DFT results

Rh(001) coating on rhombohedral trifluoride-type AlF3(11−20) | r2SCAN+rVV10 | interfacial spacing d: 1.93 angstrom
LaCuBeSi2S7 (P31) | r²SCAN | in-plane strain for the best simple symmetry-conserving match to (111)-oriented GaAs: 2.0 %
film of Fm-3m Pt(111) on Fm-3m VH2(111) | r2SCAN+rVV10 | work of separation: 3.29 J m-2 | shortest interfacial contact distance: 1.84 angstrom | contact potential: 1.24 eV
Ta5Ni4P4 (I4/m) | r²SCAN | bulk modulus B0: 242 GPa